Sr3Th6Sn2Bi3Sb4 [P31m, no. 157] by r2SCAN+rVV10 → volume 35 Å³ per atom
ReTc3O [P-3m1, no. 164] by r²SCAN → energy of formation -0.5 eV per atom
ScTa2N2 [R-3m] by r²SCAN → bulk modulus 269 GPa
MgSi2O5 [Pbcn, no. 60] by PBE0 → theoretical least direct gap 7.23 eV, density 3.00 g/cm³, energy above competing phases 127 meV/atom
K2BiInS4 [P2/c, no. 13] by DD-r2SCANH with spin-orbit coupling → theoretical band gap 2.6 eV
RbZr8Cl8 [R-3m, no. 166] by r2SCAN+rVV10 → volume 26 Å³ per atom
Co2AlSi3 [Pn-3m, no. 224], (221) facet, NSP calculation by r²SCAN → surface energy 1.9 J/m²
NaSn2I3Br2 [Cmcm] by GLLB-SC → theoretical excess of the least direct gap over the band gap in GLLB-SC 0.00 eV
La2InO2 [I4/mmm] by HSE → theoretical band gap 0.1 eV
Na2Pb(OH)6 [R-3, no. 148] by r2SCAN+rVV10 → volume 10 Å³ per atom
Bi2SeS2 [Pnma] by vdW-DF-cx → volume 25 Å³ per atom
NbTe2I2 [P-1, no. 2] by r2SCAN+rVV10 → net moment 0.0 μB per atom